Simulation summary

| Crystal | Symmetry | Case | Theory | Remark | Result |
|---|---|---|---|---|---|
| Ga5N2P2Sb | R3m | (11-20) surface, slab thickness = 3.6 Å | HSE | - | calculated energy gap 2.58 eV |
| PtSe2 | - | Cl_{Se} center in a sheet, x_Cl = 12.5% | TPSS | doubtful | work function φ 4.70 eV |
| Hf2Zr2Nb3N7 | C2/m | (001) surface, slab thickness = 14.0 Å | optB88-vdW | - | work function φ 2.58 eV |
| HfSnO4 | I-4m2 | Sc_{Hf} center, 1/5 substitution | HSE | - | calculated largest energy gap near the Fermi level 4.507 eV; calculated energy gap between occupied and unoccupied states 0.000 eV; net spin magnetic moment per cell 1 μ_B; maximum site-projected spin moment 0.232 μ_B |
| ordered Ga0.875Al0.125As | Cm | As_{Ga}⁰ center (site 3 of 7), vs. pure elements, 48 atoms/cell | LDA | doubtful: it includes the strain energy of another functional's geometry | ΔE_f 2.14 eV |
| CaMgAl | P-62m | In substituting for Al (next to 6 Ca and 3 Mg), 1 in 9 | r²SCAN | - | energy of substitution -0.73 eV |
| Sb3AsS6 | P21/m | nanosheet, 1 layer thick | rVV10 | - | energy of cleavage 0.55 J m-2 |
| ordered TlBr0.6I0.4 | C2/m | V_{Br}⁰ center (6-fold site), calculated in a cell of 30 atoms | r²SCAN | doubtful: the moment doesn't fit the electron count, so bands are partly filled on this k-mesh | calculated largest energy gap near the Fermi level 1.796 eV; calculated energy gap between occupied and unoccupied states 0.000 eV |